[r²SCAN] Nb4Bi5AgO18 in Cm, #8: volume per atom = 13.7 Å³ per atom